Simulation summary

Formula & Symmetry & Case & Functional & Remark & Result \\
\hline
Zn$_{2}$SrRbKSe$_{4}$ & #8 & - & DFT-PBEsol & - & calculated energy gap 1.6 eV \\
LiGeNO & #160 & - & DFT (LDA) & doubtful: it includes the strain energy of another functional's geometry & E$_{f}$ -1.4 eV/atom \\
Mo$_{4}$HfSc & #216 & - & DFT-PBEsol & without LO-TO splitting & maximum zone-center phonon frequency (no LO-TO splitting) 333 1/cm \\
ScGaGe$_{2}$O$_{7}$ & #5 & - & DFT (r2SCAN) & - & electron effective mass 0.39 m_0 \\
Y$_{3}$MgC & #221 & uniaxial [110] strain of +1% & DFT (r2SCAN) & - & density ρ 4.022 g/cc; average nearest-neighbor distance 2.703 Å; minimum distance from Y to its nearest neighbors 2.485 Å; first-shell Y bond distance (max.) 2.509 Å; average transverse strain -0.251 % \\
ordered InP$_{0.4}$Sb$_{0.6}$ & #119 & - & r2SCAN+D4 & doubtful: it includes the strain energy of another functional's geometry & E$_{f}$ -0.2 eV/atom \\
In3AlP2As2 & P3m1 & -4.5% uniaxial strain along [1-100] & hybrid DFT (HSE06) & - & lowest zone-center optical phonon frequency (negative if imaginary) 38.27 1/cm \\
Rb2AuH5 & I4mm & +2.4% biaxial strain in the (001) plane & WC & - & V/N 20 Å^3/atom \\
Pb$_{2}$HgBr$_{4}$ & #12 & - & DFT (LDA) & - & calculated energy gap 1.4 eV \\
vanadium ditelluride (VTe$_{2}$) & #164 & fixed SnTe$_{2}$ cell & BEEF-vdW & - & net magnetization 0.6 μ_B/atom \\
AuV$_{2}$Ti & #216 & fixed TiV$_{2}$Ir cell & vdW-DF-C09 & - & calculated energy gap 0.0 eV \\
RuNiIr & I4mm & - & r2SCAN+rVV10 & - & V/N 13 Å^3/atom \\